First-principles data

β-Ga2O3 (C2/m), Cr substitutional on Ga (Cr_Ga), charge +1, spin 1, on the Ga site with 6 O at a mean 2.00 Å, about Cs symmetry, nucleus: O with 1 Cr at 1.85 Å and 2 Ga at 1.89 Å, 1.85 Å from the atom with the most spin / PBEsol on HSE06 geometries / ¹⁷O Fermi contact term: 5.59 MHz / ¹⁷O dipolar hyperfine coupling T (A∥ = a_iso + 2T): 4.68 MHz / CQ(¹⁷O): 3.52 MHz / net unpaired spin inside the atomic Voronoi polyhedron: -0.038 electrons
TiN(111), with a full layer of O in the places of the next N, and H on one O in three, Ga atom (bonded to 3 C, and to O of the surface) of intact adsorbed GaMe3, coverage 1.08 per nm² / PBEsol ΔSCF on r2SCAN+rVV10 geometries (remark: its lab check passed, but had no case like this; an idealized termination; its calibration, in a metal, may not carry over; the hole is probably overscreened in this small cell) / binding energy Eb of the gallium 2p3/2 level with respect to the Fermi energy after calibration to one experimental line: 1116.63 eV
amorphous InGaZnO4, Zn atom (bonded to 5 O; 3.69 Å from the defect) at an O vacancy holding two H (charge +2; as one H on metal and a hydroxyl; the missing O was bonded to 3 In and 1 Zn; nearest metals In at 2.0 Å, In at 2.3 Å, In at 2.4 Å, Zn at 2.4 Å and Zn at 3.0 Å) / r²SCAN (remark: not checked against measurements; a learned potential made the glass; without the cell's charged background, about 0.2 eV higher per unit of positive charge; with the core hole its sign may differ) / ΔEB(Zn 1s, initial state) with respect to the pristine-film Zn average: 0.35 eV / Zn 1s binding energy shift in the initial-state approximation, relative to the same atom without the defect: 0.19 eV
amorphous SiO2 with 4.1 OH per 100 Å² of surface, reaction O-H* + AlMe2(OiPr) → O-AlMe2* + iPrOH (AlMe2(OiPr) = isopropoxodimethylaluminium), at a gas pressure of 10 Pa, in a 1.45 nm² simulation cell / transition-state theory on r2SCAN+rVV10 (remark: this method missed its lab check on sticking probabilities; an upper limit; no saddle was found; one patch of a glass that a learned potential made; the slab has a lower form) / lg of the reactive collision probability at the surface at 250 °C: 0.0
CH2OH on the mixed hafnium/nitrogen-terminated HfN (100) surface / r2SCAN+rVV10//rev-vdW-DF2 (remark: the same calculation in rev-vdW-DF2 missed its lab check; the program warned about an electronic state) / formation energy referenced to gas-phase CH4, H2O and H2: 0.29 eV
ring opening of adsorbed cyclo[CCCH2CCCHCHCH] to adsorbed CH2CCCHCHCHCC on the mixed Al/Ir-terminated IrAl(110) surface / rev-vdW-DF2 (remark: the barrier may be too low, as DFT didn't follow the whole path) / stretched C–C distance of the dissociating bond in the transition state: 2.58 Å / magnitude of the imaginary vibrational wavenumber at the saddle point, slab kept rigid: 148 1/cm / transition-state net Bader charge of the adsorbate: -2.08 e / ZPVE correction to the forward barrier height: -0.10 eV
bare W(110) slab, Si atom (in C6H15O3Si; bonded to 3 O, and to W of the surface) of reacted Si(OEt)4 (split into C6H15O3Si (on W) and C2H5O (on W)), adsorbate coverage of 0.88 per nm² / r2SCAN on r2SCAN+rVV10 geometries (remark: other products may be lower) / Bader atomic charge q(Si) in the electronic ground state: 1.94 e / net Bader charge of the core-ionized silicon atom, core-hole charge included: 1.74 e / adsorbate Bader electron gain in the core-hole state (overstates charge transfer): 0.96
non-crystalline Si3N4 with 4.3 surface NH2 and 4.3 surface NH per square nanometer, tricarbonyl(cycloheptatriene)molybdenum adsorbed on a full inhibitor layer of acetic acid (bound by AcOH + NH2* → C2H3O2* + NH3; 4.3 per nm²), less one molecule per cell,, 1.16 nm² supercell / r2SCAN+rVV10 (remark: not checked against measurements; one patch of a glass that a learned potential made; the slab has a lower form) / molecular adsorption energy (negative if bound): -0.86 eV